Simulation summary

formula  symmetry  method  remark  result
Ni9InGa2  P4/mmm  DFT (r2SCAN)  -  logarithmic volume derivative of the magnetic moment 1.14; bulk modulus B 191 GPa
Ti2Fe2Rh2InAl  P-4m2  DFT (r2SCAN)  -  cell volume per atom 14.4 Å³/atom
La10Bi8O27  P1  DFT (r2SCAN)  -  bulk modulus 62 GPa
GeVSe3  P2_1/m  r2SCAN+rVV10  -  Ge 4s PDOS at EF (states/eV/Ge atom) 0.018; Ge 4p PDOS at EF (states/eV/Ge atom) 0.018; V 3d PDOS at EF (states/eV/V atom) 0.23; Se 4p PDOS at EF (states/eV/Se atom) 0.048
Mo3NiRh4  I4/mmm  DFT (r2SCAN)  -  mean Bader effective charge QB of Mo 0.77 e; mean Bader effective charge QB of Ni -0.07 e; mean Bader effective charge QB of Rh -0.56 e
CaYbPBr  R3m  r2SCAN+rVV10  -  average interband ε₂ between 800 and 2500 nm 4.7
Ni3Sn-type LaAl3  P6_3/mmc  DFT (r2SCAN)  -  mean Bader effective charge QB of La 1.24 e; mean Bader effective charge QB of Al -0.41 e
Mg4Pd2Sn3  C2/m  DFT (r2SCAN)  -  shortest Mg–Pd distance 2.76 Å; shortest Pd–Sn distance 2.77 Å
MgTi2Pt4Zn  R-3m  DFT (r2SCAN)  elastically unstable  density 13.1 g cm⁻³
KCr(SO4)2  P-3  r2SCAN+U  -  elastic tensor component C15 -2.3 GPa
CoS  P6_3/m  DFT (r2SCAN)  -  mean Bader atomic volume of cobalt 12.1 Å³; mean Bader atomic volume of sulfur 23.6 Å³
Ca3ZnCoO6  C2/c  r2SCAN+U  -  elastic tensor component C11 242 GPa; elastic tensor component C12 77.8 GPa; elastic tensor component C13 115 GPa; elastic tensor component C22 233 GPa; elastic tensor component C23 90.0 GPa; elastic tensor component C33 211 GPa
CsLaTe2  R-3m  hybrid DFT (HSE06)  -  calculated lowest direct bandgap 2.73 eV; calculated band gap including spin-orbit coupling 1.91 eV; calculated minimum direct band gap with spin-orbit coupling 2.46 eV
CoIr5  Amm2  DFT (r2SCAN)  -  modulus of rigidity 142 GPa; elastic modulus (E) 375 GPa; Poisson's ratio σ 0.32; density 20.4 g cm⁻³; bulk modulus B 341 GPa; universal anisotropy index A^U 0.48
Ba2Pd4In5  Fmmm  DFT (r2SCAN)  -  Ba 5d PDOS at EF (states/eV/Ba atom) 0.52; Pd 4d PDOS at EF (states/eV/Pd atom) 0.21; In 5s PDOS at EF (states/eV/In atom) 0.058; In 5p PDOS at EF (states/eV/In atom) 0.56
LiCaPt2Si2  P-3m1  DFT (r2SCAN)  -  ε2^inter(3 eV) 7.1; ε2^inter(5 eV) 5.2